Simulation summary

## iron cobalt aluminum silicide Fe4Co8Al3Si (space group R-3m)
r2SCAN meta-GGA results
average volume of iron atoms by Bader partitioning: 10.6 Å³
average volume of cobalt atoms by Bader partitioning: 13.7 Å³
average volume of aluminum atoms by Bader partitioning: 5.2 Å³
average volume of silicon atoms by Bader partitioning: 11.8 Å³

## titanium copper antimonide Ti5CuSb3 (space group P63/mcm)
r2SCAN meta-GGA results
average volume of titanium atoms by Bader partitioning: 11.7 Å³
average volume of copper atoms by Bader partitioning: 16.8 Å³
average volume of antimony atoms by Bader partitioning: 27.3 Å³

## BaAg2TiSe3S (space group P1)
r2SCAN+rVV10 results
average volume of silver atoms by Bader partitioning: 21.4 Å³
average volume of barium atoms by Bader partitioning: 27.8 Å³
average volume of titanium atoms by Bader partitioning: 10.7 Å³
average volume of selenium atoms by Bader partitioning: 32.7 Å³
average volume of sulfur atoms by Bader partitioning: 28.6 Å³

## β-K2Hg3Ge2S8
r2SCAN+rVV10 results
average volume of potassium atoms by Bader partitioning: 20.6 Å³
average volume of mercury atoms by Bader partitioning: 24.6 Å³
average volume of germanium atoms by Bader partitioning: 12.6 Å³
average volume of sulfur atoms by Bader partitioning: 29.9 Å³

## Ti3Nb2Ge3 (space group P63/mcm)
r2SCAN meta-GGA results
average volume of titanium atoms by Bader partitioning: 12.7 Å³
average volume of niobium atoms by Bader partitioning: 15.1 Å³
average volume of germanium atoms by Bader partitioning: 22.0 Å³

## scandium iridium germanide Sc4IrGe8 (space group Pmm2)
r2SCAN meta-GGA results
average volume of scandium atoms by Bader partitioning: 11.5 Å³
average volume of iridium atoms by Bader partitioning: 22.9 Å³
average volume of germanium atoms by Bader partitioning: 21.2 Å³

## Rb2AlH2F3 (space group Cmmm)
r2SCAN meta-GGA results
average volume of rubidium atoms by Bader partitioning: 26.1 Å³
average volume of aluminum atoms by Bader partitioning: 3.5 Å³
average volume of hydrogen atoms by Bader partitioning: 14.0 Å³
average volume of fluorine atoms by Bader partitioning: 15.0 Å³

## TiAu6Al2 intermetallic (space group Fmmm)
r2SCAN meta-GGA results
average volume of titanium atoms by Bader partitioning: 9.7 Å³
average volume of gold atoms by Bader partitioning: 20.9 Å³
average volume of aluminum atoms by Bader partitioning: 6.9 Å³

## K3IBr6 (space group P21/c)
r2SCAN+rVV10 results
average volume of potassium atoms by Bader partitioning: 22.7 Å³
average volume of iodine atoms by Bader partitioning: 31.4 Å³
average volume of bromine atoms by Bader partitioning: 42.7 Å³

## La3Ga3Al (space group C2/m)
r2SCAN meta-GGA results
average volume of lanthanum atoms by Bader partitioning: 26.3 Å³
average volume of gallium atoms by Bader partitioning: 28.8 Å³
average volume of aluminum atoms by Bader partitioning: 17.2 Å³

## NaN3 (space group R-3m)
r2SCAN meta-GGA results
average volume of sodium atoms by Bader partitioning: 8.7 Å³
average volume of nitrogen atoms by Bader partitioning: 16.2 Å³

## C12H11Br2HgN3O2 (space group P-1)
r2SCAN+rVV10 results
average volume of mercury atoms by Bader partitioning: 24.0 Å³
average volume of carbon atoms by Bader partitioning: 9.3 Å³
average volume of oxygen atoms by Bader partitioning: 16.2 Å³
average volume of nitrogen atoms by Bader partitioning: 13.8 Å³
average volume of hydrogen atoms by Bader partitioning: 6.2 Å³
average volume of bromine atoms by Bader partitioning: 38.0 Å³

## La2NiAu (space group P21/m)
r2SCAN meta-GGA results
average volume of lanthanum atoms by Bader partitioning: 24.0 Å³
average volume of nickel atoms by Bader partitioning: 23.3 Å³
average volume of gold atoms by Bader partitioning: 30.7 Å³

## Ni6Cu3Al intermetallic (space group P21/m)
r2SCAN meta-GGA results
average volume of nickel atoms by Bader partitioning: 12.0 Å³
average volume of copper atoms by Bader partitioning: 10.9 Å³
average volume of aluminum atoms by Bader partitioning: 5.0 Å³

## CuCrGeS4 (space group Imma)
r2SCAN meta-GGA results
average volume of copper atoms by Bader partitioning: 13.7 Å³
average volume of chromium atoms by Bader partitioning: 9.5 Å³
average volume of germanium atoms by Bader partitioning: 11.1 Å³
average volume of sulfur atoms by Bader partitioning: 22.0 Å³

## ScHfAl2 intermetallic (space group Cmmm)
r2SCAN meta-GGA results
average volume of scandium atoms by Bader partitioning: 12.4 Å³
average volume of hafnium atoms by Bader partitioning: 18.8 Å³
average volume of aluminum atoms by Bader partitioning: 22.2 Å³

## Ca2RhIn6 intermetallic (space group P-3m1)
r2SCAN meta-GGA results
average volume of calcium atoms by Bader partitioning: 15.5 Å³
average volume of rhodium atoms by Bader partitioning: 24.4 Å³
average volume of indium atoms by Bader partitioning: 27.5 Å³

## zirconium copper silicide ZrCuSi (space group I4/mmm)
r2SCAN meta-GGA results
average volume of zirconium atoms by Bader partitioning: 14.8 Å³
average volume of copper atoms by Bader partitioning: 13.0 Å³
average volume of silicon atoms by Bader partitioning: 19.0 Å³

## V12Rh3Ga (space group Pmmm)
r2SCAN meta-GGA results
average volume of vanadium atoms by Bader partitioning: 11.3 Å³
average volume of rhodium atoms by Bader partitioning: 20.4 Å³
average volume of gallium atoms by Bader partitioning: 17.0 Å³

## magnesium platinum germanide Mg2Pt9Ge (space group P4/mmm)
r2SCAN meta-GGA results
average volume of magnesium atoms by Bader partitioning: 4.9 Å³
average volume of platinum atoms by Bader partitioning: 17.8 Å³
average volume of germanium atoms by Bader partitioning: 11.9 Å³

## Sr7Re4O19 (space group C2/m)
r2SCAN meta-GGA results
average volume of strontium atoms by Bader partitioning: 15.8 Å³
average volume of rhenium atoms by Bader partitioning: 9.2 Å³
average volume of oxygen atoms by Bader partitioning: 12.8 Å³

## Y3Mg4Rh4 intermetallic (space group Immm)
r2SCAN meta-GGA results
average volume of yttrium atoms by Bader partitioning: 16.3 Å³
average volume of magnesium atoms by Bader partitioning: 6.9 Å³
average volume of rhodium atoms by Bader partitioning: 35.9 Å³

## holmium copper germanide HoCuGe (space group P63mc)
r2SCAN meta-GGA results
average volume of holmium atoms by Bader partitioning: 16.0 Å³
average volume of copper atoms by Bader partitioning: 16.3 Å³
average volume of germanium atoms by Bader partitioning: 23.0 Å³

## TiIrPd (space group Cmcm)
r2SCAN meta-GGA results
average volume of titanium atoms by Bader partitioning: 9.0 Å³
average volume of iridium atoms by Bader partitioning: 19.5 Å³
average volume of palladium atoms by Bader partitioning: 15.6 Å³